According to r2SCAN with HSE06 band edges, a niobium-site vacancy (VNb) in 1:2 ordered perovskite Ba3MgNb2O9 (under the most favorable growth conditions for the defect) has an energy of formation for net charge +3 with the electron chemical potential at the VBM of 0.99 eV, an energy of formation for net charge +2 with the electron chemical potential at the VBM of 2.32 eV, an energy of formation for net charge 0 with the electron chemical potential at the VBM of 4.35 eV, an energy of formation for net charge -1 with the electron chemical potential at the VBM of 6.00 eV, an energy of formation for net charge -2 with the electron chemical potential at the VBM of 8.50 eV and an energy of formation for net charge -3 with the electron chemical potential at the VBM of 11.03 eV.